Computed values

r2SCAN+DMFT on the frontier bands at 600 K, paramagnetic run on orthorhombic MoSr2O4 [Cmce, #64], bands: r2scan, kelvin: 600 finished: persistent local magnetic moment (frontier-band DMFT) = 1.9 μB